Crystal	Symmetry	Method	Result
Ba2Pd6AsP	R-3m	r²SCAN	quadrupole coupling size (As) 30.4 MHz; highest NQR line (As) 15.2 MHz; field gradient Vzz (P) 2.58 ×10²¹ V/m²; field gradient's asymmetry (P) 0.00
monoclinic CaIn3Ga intermetallic	C2/m	r²SCAN	quadrupole coupling size (Ga) 8.17 MHz; highest NQR line (Ga) 4.58 MHz
BaSm2ZnO5	Pnma	r²SCAN	quadrupole coupling size (Zn) 11.1 MHz; highest NQR line (Zn) 3.32 MHz
tetragonal TiNi3Zn2 intermetallic	P4/mmm	r²SCAN	quadrupole coupling size (Zn) 1.18 MHz; highest NQR line (Zn) 0.353 MHz